Computed values

Within RPBE ΔSCF on r2SCAN+rVV10 geometries, a surface Mo atom (bonded to H and 10 Mo, and to C and Hf of the adsorbate; 0.1 Å above the adsorbate-free surface's top heavy atom; one of 2 alike) beside reacted HfCp2Cl2 (split into C10H9ClHf (on Mo), H (on Mo) and Cl (on Mo)) on pristine Mo(110) (adsorption density 0.89 nm⁻²) (remark: its lab check passed, but had no case like this; other products may be lower) is found to have a Mo 3d5/2 core-level binding energy relative to EF (calibrated against one experimental peak) of 227.78 eV and a Mo 3d5/2 BE shift from the substrate signal of -0.12 eV.